Simulation summary

[r²SCAN] Sc2Co17C2 (scandium cobalt carbide) (space group C2/m, No. 12): DOS(EF) = 0.86 per eV per atom
[r²SCAN] Ca-Au-In compound Ca2Au3In5 (space group Cmc21, No. 36): computed bandgap energy = 0.00 eV
[r2SCAN+rVV10] CrRbP2Se5S2 (space group C2, No. 5): energy separation to the next valence band of the same spin = 0.01 eV
[r²SCAN] CaSrNF (space group R3m, No. 160): K/G = 2.86, compressional wave velocity = 4.86 km s⁻¹, transverse sound velocity = 2.37 km s⁻¹, average sound speed v_avg = 2.67 km s⁻¹, ΘD = 308 K, minimum lattice thermal conductivity κ_min = 0.81 W/m·K